monoclinic Co-Pd-Ni compound Co2Pd3Ni4 (space group C2/m) was studied in EAM (force field), where its lowest zone-centre optic mode frequency (negative when imaginary) equals 123.3 cm^-1.
rhombohedral SrBiFeNbO6 (space group R3) (-1.5% biaxial strain parallel to (0001)) was studied in PBE0-1/3, where its theoretical energy band gap equals 3.78 eV.
Within DFT-PBEsol, tetragonal Ni-Al compound Ni5Al (space group P4/mmm) is found to have a magnetization M of 0.26 Bohr magnetons per atom.
Within DFT (r2SCAN), a 2D sheet of SnGeS4 is found to have an ionization potential of 6.84 eV.